Computed values

DSH run on Rb₄CdZnSn₂ [C2/m, No. 12], Cu at the Zn position, 1 in every 4 substituted finished: computed maximum gap around the Fermi energy = 0.281 eV, net magnetic moment of the simulation cell (spin only) = 1 Bohr magnetons, maximum site-projected spin moment = 0.150 Bohr magnetons